First-principles data

When the homogeneous gas reaction TiCl4 + GeH2 → Ti(GeH2Cl)Cl3 (bond insertion) is calculated with ωB97X-D3(BJ) (remark: the bond is only partly broken in the product), the Hirshfeld charge on Ti in the product is 0.30 e and the Hirshfeld charge on Ge in the product is 0.26 e.

We ran r2SCAN+rVV10//rev-vdW-DF2 on the reaction Ir(C2H4)2(acac)* → Ir(CH3C(O)CC(CH3)O)(C2H4)2* + H* on Ir(111) precovered with 6.2 CH3 per nm² (1.61 nm² cell, acac: acetylacetonate) (remark: the same calculation in rev-vdW-DF2 missed its lab check on clean surfaces' barriers) and found that its transition-state energy relative to the adsorbed reactant is 0.84 eV and its transition-state energy relative to the gas-phase reactant is -0.01 eV.

When the reaction Mo((CH3)3CN)2(N(CH3)2)2* → Mo((CH3)3CN)(N(CH3)2)2* + (CH3)3CN* on Mo(321) precovered with 7.8 O per nm² (1.67 nm² cell) is calculated with harmonic transition-state theory on optB88-vdW//rev-vdW-DF2 (remark: the same calculation in rev-vdW-DF2 missed its lab check on clean surfaces' barriers; the layer rearranges into a higher form than its reference, and a lower one may exist; it may split as it lands; may be too fast, as any rise to the separated fragments isn't counted), the decadic logarithm of the forward rate coefficient in s⁻¹ at 200 °C is 8.7, the decadic logarithm of the forward rate coefficient in s⁻¹ at 300 °C is 9.6 and the decadic logarithm of the forward rate coefficient in s⁻¹ at 400 °C is 10.3.

When the gas-phase dissociative ionization e⁻ + CoCp(C2Me2) → CoCp⁺ + MeC≡CMe + 2 e⁻ (C2Me2: 2-butyne) is calculated with B2GP-PLYP-D3(BJ)//ωB97X-D3(BJ) (remark: not checked against measurements; a ground state's spin is unsure; spin-contaminated), the Eth (thermochemical, 0 K) is 8.66 eV.

When Ir on Zr's site in monoclinic ZrO2 (P21/c) (net spin 1 μB at charge 0 and 0 μB at charge -1) is calculated with DD-r2SCAN, the (−/0) charge transition level above the VBM is 2.97 eV and the (−/0) charge transition level below the CBM is 3.04 eV.

When a Zn atom (bonded to 5 O; to 4 O without the defect; 3.67 Å from the defect) at interstitial H (charge -1; as a hydroxyl; nearest metals Zn at 2.5 Å, Zn at 2.5 Å, Zn at 2.5 Å, Zn at 2.6 Å and Zn at 3.1 Å) in amorphous In-Zn-O with In:Zn = 1:5 is calculated with r²SCAN (remark: such values missed their lab check; a learned potential made the glass; it may ionize in a larger cell; metals trap two of the electrons, and in HSE06 such forms are almost never as stable as charge +1; the sign means little, as η is near 1), the electric quadrupole interaction constant C_Q(⁶⁷Zn) is 13.0 MHz and the EFG tensor asymmetry is 0.99.

We ran DD-PBE0 on HSE06 geometries on substitutional Tc on the Ti site (Tc_Ti) in rutile (titania) (charge 0, spin 3/2, about D2h symmetry, nucleus: Ti with 6 O at 1.92 to 1.99 Å, 3.57 Å from the atom with the most spin, mean of 4 alike) (remark: not checked against measurements) and found that its ⁴⁷Ti QCC is -16.2 MHz.

We ran PW6B95-D3(BJ)//ωB97X-D3(BJ) on the gas-phase formation of Ir(PH2)F5 and HF from IrF6 and PH3 by protonolysis (remark: the same calculation in ωB97M-V missed its lab check on activation energies; strong spin-orbit coupling is left out) and found that its transition-state enthalpy (298 K, quartet, step 2 of 2) relative to infinitely separated reactants is 22.6 kJ/mol.

When the band of the bend of OH bonded to Si (mixed with the Si-O stretch of OH bonded to Si; motion of the slab's own bonds; the higher in wavenumber of 2 such; 2 modes per cell) at the reacting site after the step O-SiMe3* + MoO2Cl2 → O-MoO2Cl* + SiMe3Cl (earlier: SiMe3(NMe2) binds at O-H and loses NMe2 as HNMe2) on (101)-oriented alpha-cristobalite SiO2 with 4.9 Q3 Si-OH surface sites per nm² (in-plane cell area of 1.6 nm²) is calculated with r2SCAN+rVV10 (remark: not checked against measurements; the product may have lower forms), the IIR per cell (E ⊥ surface) is 13 km/mol.

When a shorted capacitor of polar (Pca21) Hf0.5Zr0.5O2 (001) on Ti-ended TiN(111) and under Nb-ended NbN(111) (8 cation planes thick, ordered alloy, rock-salt TiN and rock-salt NbN strained to fit the film, abrupt single-domain model, polarization counted from cubic fluorite, polarized away from the top interface, planes counted from the interface that the polarization points away from) is calculated with r2SCAN+rVV10 (remark: not checked against measurements; an electrode reconstructed; the film became distorted at an interface), the out-of-plane polar cation–anion displacement in cation layer 2 is 0.24 Å, the out-of-plane polar cation–anion displacement in cation layer 3 is 0.26 Å, the out-of-plane polar cation–anion displacement in cation layer 4 is 0.26 Å, the out-of-plane polar cation–anion displacement in cation layer 5 is 0.26 Å, the out-of-plane polar cation–anion displacement in cation layer 6 is 0.26 Å and the out-of-plane polar cation–anion displacement in cation layer 7 is 0.18 Å.

We ran PBE0-D3(BJ)//ωB97X-D3(BJ) on the gas-phase dissociative ionization e⁻ + Sc(OH)(OEt)2 → Sc(OEt)2 + OH⁺ + 2 e⁻ (remark: not checked against measurements) and found that its Eth (thermochemical, 0 K) is 18.16 eV.

When vacancy-mediated Pd diffusion in ZrSi2 (zirconium disilicide) (Cmcm) (Zr-site substitution with a V_Zr partner, c < a < b setting) is calculated with RPBE on r2SCAN geometries (remark: the same calculation in r2SCAN missed its lab check), the Ea for diffusion at constant cv is 3.38 eV.

When Ca on Al's site next to Zn on Al's site in wurtzite AlN (P63mc) (charge +1, spin 3/2, about Cs symmetry, nucleus: N with 3 Al at 1.90 to 1.95 Å and 1 Ca at 2.22 Å, with the most spin, mean of 2 alike) is calculated with DD-PBE0 on HSE06 geometries (remark: a state with opposed spins is lower; the ground state is unsure), the ¹⁴N Fermi contact hyperfine constant is 7.36 MHz, the nitrogen-14 anisotropic hyperfine parameter (A∥ − a)/2 is 11.7 MHz, the ¹⁴N NQCC is 5.19 MHz and the spin density integrated over the atom's Voronoi cell is 0.744 electrons.

When an O atom (bonded to 1 In and 3 Zn; 3.87 Å from the defect) at an O vacancy (charge +2; the missing O was bonded to 2 In and 2 Zn; nearest metals In at 2.2 Å, Zn at 2.3 Å, Zn at 2.5 Å, In at 2.7 Å and Zn at 2.9 Å) in amorphous In-Zn-O with In:Zn = 1:1 is calculated with HSE06 on r2SCAN geometries (remark: such values missed their lab check; a learned potential made the glass; includes a lasting rearrangement of the glass), the ¹⁷O quadrupolar coupling constant C_Q is -2.53 MHz.

We ran HSE on a F–La defect pair (F_O–La_Hf) in m-hafnium dioxide (charge +1, spin 1/2, on the O site with 3 Hf at a mean 2.08 Å, about C1 symmetry, nucleus: Hf with 7 O at 2.01 to 2.32 Å, 2.11 Å from the atom with the most spin) (remark: the isotropic part lacks core polarization) and found that its ¹⁷⁷Hf A-tensor eigenvalue of smallest magnitude is -22.1 MHz, its ¹⁷⁷Hf A-tensor eigenvalue of intermediate magnitude is -24.5 MHz and its principal component of A(¹⁷⁷Hf) with the largest absolute value is -26.8 MHz.

When near-interface trivalent silicon (two Si back bonds, one O back bond), HfO2 on Si(001) (0.4 Å into the Si from interface 1, the upper (001) face of Si against HfO2, total charge 0, reaction: Si• + HCl → Si-Cl + H) is calculated with r²SCAN (remark: one path at one site in one model; the released atom ends up bonded, not free; the start was held apart, and is no minimum; the path dips below its end; the products have a lower arrangement; not checked against measurements), the EFS − EIS is -0.89 eV.

When the N PKA in Si2N2O (disilicon dinitride oxide) (single 17.2 eV recoil event, 200-atom sinoite supercell with a > b > c at 0 K, struck atom 3-fold coordinated by Si, momentum along [-0.17 1 -0.64], at 54° to the direction of a bonded atom, initial line of flight passing 1.4 Å from the Si atom 1.0 Å ahead) is calculated with r2SCAN molecular dynamics, the potential energy increase ΔU with respect to the ideal lattice after 2.92 fs is 2.76 eV, the potential energy increase ΔU with respect to the ideal lattice after 3.66 fs is 3.86 eV, the potential energy increase ΔU with respect to the ideal lattice after 5.18 fs is 5.97 eV, the potential energy increase ΔU with respect to the ideal lattice after 7.68 fs is 8.29 eV, the potential energy increase ΔU with respect to the ideal lattice after 11.63 fs is 10.61 eV and the potential energy increase ΔU with respect to the ideal lattice after 18.15 fs is 12.61 eV.

We ran ωB97M-V//ωB97X-D3(BJ) on the gas-phase dissociative ionization e⁻ + Sb(tBu)Cl2 → SbCl2⁺ + tBu + 2 e⁻ (remark: not checked against measurements) and found that its Eth (thermochemical, 0 K) is 10.58 eV.

When an ordered alloy with La on 1 of 16 W sites in W (Im-3m) (neutral W15La cell of symmetry Pm-3m, in tension along [100], other stresses relaxed) is calculated with GGA-PBEsol, the true stress at 10.9% elongation is 24.3 GPa, the true stress at 12.5% elongation is 23.9 GPa and the true stress at 15% elongation is 22.9 GPa.

When an O vacancy with added 2 F near the interface of Al2O3 on As-terminated In0.5Ga0.5As(001) (1.0 Å into the amorphous Al2O3 from interface 1, the upper As-terminated (001) face of In0.5Ga0.5As against Al2O3) is calculated with HSE (remark: one site in one model; includes a wider rearrangement of the stack; not checked against measurements), the energy change upon passivation, with atoms supplied by or released as F2 molecules and the Fermi energy at the center of the In0.5Ga0.5As bandgap (negative when exothermic) is -9.30 eV and the passivation reaction energy (negative if exothermic) from 2 HF, releasing H2 (Fermi level at mid-gap of In0.5Ga0.5As) is -3.49 eV.

We ran RPBE ΔSCF on r2SCAN+rVV10 geometries on an Al atom (in CH3Al; bonded to C, and to 3 Pt of the surface) of reacted AlMe3 (split into CH3Al (on Pt) and 2 × CH3 (on Pt)) on clean Pt(111) surface (coverage 0.94 × 10¹⁴ cm⁻²) (remark: not checked against measurements; other products may be lower) and found that its core-level Al 2p3/2 binding-energy shift (relative to Al bonded to 3 C in gaseous AlMe3, after adding the adsorbate-free surface's work function) is -1.31 eV.

We ran r2SCAN+rVV10 on one selenium atom on free-standing monolayer hexagonal BN with a Stone–Wales defect (at the saddle point for crossing the sheet, with one of the relaxed defect's two inequivalent sides defined as upper) (remark: bonds of the sheet break open; new bonds form within the sheet; the atom heals the defect) and found that its maximum guest harmonic frequency in the rigid-sheet approximation is 416 cm-1, its 2nd highest harmonic vibrational frequency of the guest (sheet fixed) is 401 cm-1 and its 3rd-highest guest vibrational wavenumber in the frozen-sheet harmonic approximation, imaginary as negative is -126 cm-1.

When the removal of one surface atom as H2O(g) on hydroxyl-terminated MgO(111) slab (13.1 bridging OH/nm²) that has adsorbed 4.4 HCl/nm² (surface area of 0.92 nm² per cell) is calculated with r2SCAN+rVV10 (remark: not checked against measurements; a rebuilt layer, which a real surface needn't reach; an upper bound), the ΔE_removal at the most favorable site found, with any ligands drawn from the surface is 0.92 eV.

We ran r²SCAN on an In atom (with a share of the trapped electrons; neighbours O at 2.07, 2.10, 2.17 and 2.27 Å; nearest metal In at 2.78 Å; 2.5 Å from the defect) at interstitial H (charge -1; as a hydroxyl; nearest metals In at 2.5 Å, In at 2.6 Å, In at 2.7 Å, In at 2.9 Å and In at 3.0 Å) in a-In2O3 (remark: a learned potential made the glass; it may ionize in a larger cell; metals trap two of the electrons, and in HSE06 such forms are almost never as stable as charge +1) and found that its ns(defect) − ns(no defect) within the same atom's sphere is 0.06.

We ran transition-state theory on r2SCAN+rVV10 with RPBE's prefactor on a single In adatom on Ni(111) (remark: this method missed its lab check on barriers; only a scale, as the barrier is under 3 kT) and found that its surface-diffusion hop rate per path, lowest-barrier direction, 25 °C is 1.2e+11 s⁻¹, its surface-diffusion hop rate per path, lowest-barrier direction, 100 °C is 1.7e+11 s⁻¹, its surface-diffusion hop rate per path, lowest-barrier direction, 250 °C is 2.7e+11 s⁻¹ and its surface-diffusion hop rate per path, lowest-barrier direction, 400 °C is 3.4e+11 s⁻¹.

When a C atom (bonded to 2 H and 2 C) of intact adsorbed CpH on Ru(0001)-(2×2) with 0.25 ML of O in hcp sites (coverage 0.99 × 10¹⁴ cm⁻²) is calculated with r2SCAN+rVV10 (remark: a bond of the surface opens), the distance from C to its nearest bonded H neighbour is 1.09 Å, the length of the longest carbon–hydrogen bond is 1.10 Å, the shortest C–C bond is 1.53 Å, the longest C–C bond is 1.55 Å and the z − z(top heavy atom of the adsorbate-free surface) is 1.7 Å.

We ran r²SCAN on Zn substituting for Hf near the a-HfO2/a-InGa3Zn2O8 interface (at a depth of 1.3 Å in amorphous HfO2 from interface 2, 6-fold coordinated by O) (remark: one site in one model; a metastable level in HSE06; the same calculation in HSE06 missed its lab check) and found that its trap energy ET − EV for the 0/-1 transition, with respect to the a-InGa3Zn2O8 valence band is 0.43 eV.

When a hydroxyl's O at interstitial H (charge +1) in amorphous Ga-Zn-O with Ga:Zn = 2:1 is calculated with r2SCAN with half a core hole (remark: such values missed their lab check; a learned potential made the glass; some sites include a lasting rearrangement of the glass), the average O K-edge NEXAFS onset energy (8 sites each bonded to 1 Ga and 2 Zn, 0.25 Mb cross-section criterion, 1 eV broadening, aligned using the experimental ZnO peak) is 534.43 eV, the center of gravity of the O K-edge absorption from 528 to 548 eV (mean of 32 sites, 1 eV broadening, energy scale calibrated to the measured ZnO peak) is 540.49 eV, the O K-edge absorption centroid (528–548 eV, 1 eV broadening, calibrated to the measured ZnO peak, minimum over 32 sites) is 540.06 eV, the centroid energy Ec of the O K-edge X-ray absorption spectrum (integration window 528–548 eV, 1 eV broadening, measured ZnO peak as energy calibrant, largest value for 32 sites) is 541.03 eV, the O K-edge centroid scatter (1σ, 32 sites) is 0.27 eV and the O K-edge XAS centroid (528–548 eV, 1 eV broadening, calibrated to the measured ZnO peak, averaged over the 12 O sites bonded to 2 Ga) is 540.60 eV.

We ran HSE06 on r2SCAN geometries on an O atom (bonded to 2 In and 1 Ga; 2.59 Å from the defect) at an O vacancy with one H 4.3 Å away (charge -1; as H on metal; the missing O was bonded to 2 In and 1 Ga; the metals nearest to the vacant site are In at 1.8 Å, In at 2.0 Å, In at 2.2 Å, In at 2.3 Å and In at 3.8 Å) in amorphous In-Ga oxide (In:Ga = 2:1) (remark: such values missed their lab check; a learned potential made the glass; it may ionize in a larger cell; metals trap two of the electrons, and in HSE06 such forms are almost never as stable as charge +1) and found that its ¹⁷O quadrupolar coupling constant C_Q is 5.29 MHz.

When an O atom (neighbours Ga at 1.81 Å (which has 4 O), Ga at 1.82 Å (4 O), Zn at 2.07 Å (4 O); 3.41 Å from the defect) at an O vacancy (charge 0; the missing O was bonded to 2 Ga and 1 Zn; nearest metals Ga at 1.2 Å, Ga at 1.6 Å, Zn at 2.5 Å, Ga at 3.1 Å and Ga at 3.3 Å) in amorphous Ga-Zn-O with Ga:Zn = 5:1 is calculated with r2SCAN with half a core hole (remark: such values missed their lab check; a learned potential made the glass), the O K-edge NEXAFS onset shift referenced to the same atom without the defect is -0.35 eV and the shift of the intensity-weighted mean energy of the O K-edge absorption vs. the same atom with the defect absent is 0.14 eV.

We ran r2SCAN ΔSCF on HSE06 geometries on an added Si atom (bonded to 2 O at 1.60 to 1.77 Å and 2 C at 1.71 to 1.89 Å; 0.3 Å into the 4H-SiC from the interface) at Si on C's site (charge +2; 0.3 Å into the 4H-SiC from the interface) in a stack of SiO2 on (11-20) 4H-SiC (remark: atoms' shifts narrowly missed their lab check; one small model of the interface; includes a wider rearrangement of the stack; atoms move off their sites; the frozen core made Si's shifts 12% too large in test molecules) and found that its ΔEB(Si 2p) relative to the mean EB inside the 4H-SiC without the defect is 1.62 eV.

We ran r²SCAN on a Ga atom (neighbours O at 1.82, 1.86 and 2.00 Å; nearest metal Zn at 2.55 Å; 1.9 Å from the defect) with the most spin in its sphere at an O vacancy holding one H (charge 0; as H on metal; the missing O was bonded to 1 In, 1 Ga and 2 Zn; nearest metals Zn at 1.9 Å, Ga at 1.9 Å, Zn at 2.4 Å, In at 2.4 Å and Ga at 2.6 Å) in amorphous phase of In-Ga-Zn-O with 3:2:1 cation stoichiometry (remark: not checked against measurements; a learned potential made the glass; this method's Ga and In couplings were 30 to 70% too small in two measured radicals; the isotropic part lacks core polarization; this form is never the stable one in HSE06) and found that its isotropic ⁶⁹Ga hyperfine interaction A_iso is 1847 MHz, its ⁶⁹Ga hyperfine tensor eigenvalue closest to zero is 1768 MHz, its principal ⁶⁹Ga HFCC (middle in magnitude) is 1772 MHz and its ⁶⁹Ga HFC tensor principal value of greatest magnitude is 2001 MHz.